| compound | method | remark | binding energy of the free neutral atom to the sheet (positive if bound) [eV] |
|---|---|---|---|
| free-standing 2H-MoS2 monolayer with an adsorbed Ru atom | DFT-HSE06 | not checked against measurements | 1.93 |
| an adatom of Al on free-standing monolayer GaSe | DFT-HSE06 | not checked against measurements | 0.66 |
| free-standing 2H-WS2 monolayer with an adsorbed Cs atom | DFT-HSE06 | depends on the cell's size; not checked against measurements | 1.41 |
| chlorine adatom on free-standing single-layer 1T-SnS2 | r2SCAN+rVV10 | not checked against measurements | 0.76 |
| an adatom of Ga on free-standing monolayer GaS | rev-vdW-DF2 | not checked against measurements | 0.98 |
| isolated hydrogen adatom on an unsupported phosphorene monolayer | rev-vdW-DF2 | not checked against measurements | 1.53 |
| an adatom of C on free-standing monolayer 2H-MoSe2 | r2SCAN+rVV10 | the same atoms are lower as another defect; not checked against measurements | 2.30 |
| an adatom of Li on free-standing monolayer h-BN | r2SCAN+rVV10 | not checked against measurements | 0.15 |
| S adatom adsorbed above the outer Se atomic plane of free-standing monolayer Janus 2H-WSSe | r2SCAN+rVV10 | the same atoms are lower as another defect; not checked against measurements | 1.60 |
| adatom of H on the Se face on free-standing monolayer MoSSe (Janus 2H) | rev-vdW-DF2 | the same atoms are lower as another defect; not checked against measurements | 0.63 |
| Ti adatom on free-standing monolayer SnO | DFT-HSE06 | the same atoms are lower as another defect; not checked against measurements | 2.55 |
| interstitial sulfur within the layer of free-standing single-layer 1T-ZrS2 | rev-vdW-DF2 | the same atoms are lower as another defect; depends on the cell's size; not checked against measurements | 0.20 |
| interstitial Ti inside the layer in free-standing monolayer 1T-HfS2 | r2SCAN+rVV10 | depends on the cell's size; a carrier spreads over the cell; the same atoms are lower as another defect; not checked against measurements | 3.13 |
| interstitial Se inside the layer in free-standing monolayer WSe2 (2H) under 4% biaxial tension | rev-vdW-DF2 | the same atoms are lower as another defect; not checked against measurements | -1.16 |
| an adatom of Ti on free-standing monolayer 1T-PtSe2 | rev-vdW-DF2 | the same atoms are lower as another defect; not checked against measurements | 5.45 |
| interstitial Te inside the layer in free-standing monolayer 2H-MoTe2 | DFT-HSE06 | the same atoms are lower as another defect; not checked against measurements | -1.14 |